Calculated properties

Crystal  Space group  System  Method  out-of-plane strain ε⊥ for the (0001) orientation [%]
trigonal NbSSe  No. 156  biaxially strained by +0.8% in the (0001) plane  PBE+D3(BJ)  -0.307
Rb2Sn2O3  R-3m  +0.5% biaxial strain in the (0001) plane  GGA-PBE  -0.117
trigonal In₃GaTe₂Se₂  No. 156  biaxially strained by -3.6% in the (0001) plane  PBE+D3(BJ)  2.252
beta-In2Se3  R-3m  -1.5% biaxial strain in the (0001) plane  PBE+D3(BJ)  1.525
Cs2TiGe3O9  P63/m  +0.75% biaxial strain in the (0001) plane  GGA-PBE  -0.383
TaNbC2  P-6  +2.4% biaxial strain in the (0001) plane  GGA-PBEsol  -1.977
rhombohedral MnBi₂Se₂Te₂  No. 160  biaxially strained by -2% in the (0001) plane  rev-vdW-DF2  2.111
rhombohedral LaBiFe₂O₆  No. 146  biaxially strained by +0.8% in the (0001) plane  r²SCAN  -0.657